Calculated properties

| formula | symmetry | functional | result |
|---|---|---|---|
| N3Sc4Si | No. 194 | DFT-r2SCAN | average net Bader charge per Sc atom 1.76 e; average net Bader charge per Si atom -1.27 e; average net Bader charge per N atom -1.92 e |
| Li4Ho3TmS8 | R-3m | DFT-r2SCAN | average net Bader charge per Li atom 0.91 e; average net Bader charge per Ho atom 1.95 e; average net Bader charge per Tm atom 1.97 e; average net Bader charge per S atom -1.43 e |
| Cu2LuNaP2 | No. 164 | DFT-r2SCAN | average net Bader charge per Na atom 0.84 e; average net Bader charge per Lu atom 1.79 e; average net Bader charge per Cu atom -0.04 e; average net Bader charge per P atom -1.27 e |
| Bi2Ca2Ga | No. 36 | r2SCAN+rVV10 | average net Bader charge per Ca atom 1.37 e; average net Bader charge per Ga atom -0.13 e; average net Bader charge per Bi atom -1.31 e |
| KTmCl4 | C2/c | r2SCAN+rVV10 | average net Bader charge per K atom 0.88 e; average net Bader charge per Tm atom 2.12 e; average net Bader charge per Cl atom -0.75 e |
| As4CrIr3La2 | No. 115 | DFT-r2SCAN | average net Bader charge per La atom 1.60 e; average net Bader charge per Cr atom 0.79 e; average net Bader charge per Ir atom -0.87 e; average net Bader charge per As atom -0.34 e |
| AgCoH6Rb2 | No. 164 | DFT-r2SCAN | average net Bader charge per Rb atom 0.81 e; average net Bader charge per Co atom 0.43 e; average net Bader charge per Ag atom 0.20 e; average net Bader charge per H atom -0.38 e |
| AgLaSn | No. 186 | DFT-r2SCAN | average net Bader charge per La atom 1.50 e; average net Bader charge per Ag atom -0.66 e; average net Bader charge per Sn atom -0.84 e |
| CaHgBr2 | R-3m | r2SCAN+rVV10 | average net Bader charge per Ca atom 1.55 e; average net Bader charge per Hg atom 0.01 e; average net Bader charge per Br atom -0.78 e |
| Hf6C4As | Cmcm | DFT-r2SCAN | average net Bader charge per Hf atom 1.75 e; average net Bader charge per C atom -2.18 e; average net Bader charge per As atom -1.76 e |
| AlCuRh2 | No. 225 | DFT-r2SCAN | average net Bader charge per Rh atom -1.11 e; average net Bader charge per Cu atom 0.20 e; average net Bader charge per Al atom 2.01 e |
| BiHf2P | No. 194 | DFT-r2SCAN | average net Bader charge per Hf atom 1.59 e; average net Bader charge per Bi atom -1.18 e; average net Bader charge per P atom -2.01 e |
| Ca4Pd2Zn3 | C2/m | DFT-r2SCAN | average net Bader charge per Ca atom 1.26 e; average net Bader charge per Pd atom -1.47 e; average net Bader charge per Zn atom -0.70 e |
| Cu2F2O | No. 72 | r2SCAN+U | average net Bader charge per Cu atom 1.31 e; average net Bader charge per O atom -1.05 e; average net Bader charge per F atom -0.78 e |
| NdOsSi3 | No. 107 | DFT-r2SCAN | average net Bader charge per Nd atom 1.60 e; average net Bader charge per Os atom -2.17 e; average net Bader charge per Si atom 0.19 e |
| C9H12BNO4 | No. 4 | r2SCAN+rVV10 | average net Bader charge per C atom 0.12 e; average net Bader charge per H atom 0.27 e; average net Bader charge per B atom 2.29 e; average net Bader charge per O atom -1.36 e; average net Bader charge per N atom -1.16 e |